wurtzite AlN in P63mc, Mg on Al's site next to Mg on Al's site, charge +1, spin 3/2, about C1 symmetry, nucleus: N with 3 Al at 1.90 to 1.93 Å and 1 Mg at 2.12 Å, 3.27 Å from the atom with the most spin; hybrid DFT (HSE06); site-projected net spin of p character (PAW sphere) 0.409 electrons
ZrSiO4 in I4_1/amd, nearest-neighbor F_O–Va_O pair, charge 0, spin 1/2, about Cs symmetry, nucleus: O with 1 Si at 1.63 Å and 2 Zr at 2.14 to 2.29 Å, 5.11 Å from the atom with the most spin; hybrid DFT (HSE06) (remark: this charge is never the stable one); site-projected net spin of p character (PAW sphere) 0.004 electrons